SrTiO₃ glass, reaction Ti-O + HCl → Ti-Cl + H-O of one molecule with one Ti-O bond, final (product) state at a representative Ti–O bond (1.8 Å), attacked Ti environment 4 O, leaving O environment 1 Ti + 3 Sr at 109°, 114° and 124° to the bond | r2SCAN+rVV10 (remark: a learned potential made the glass; other bonds change too; the molecule falls apart with no barrier; the attacked bond doesn't fully break) | net charge on the attacked Ti by Bader partitioning: 2.18 e | net Bader charge on the departing O: -1.32 e | QTAIM charge of the molecule's Cl atom: -0.76 e | Bader charge on the transferred H atom: 0.57 e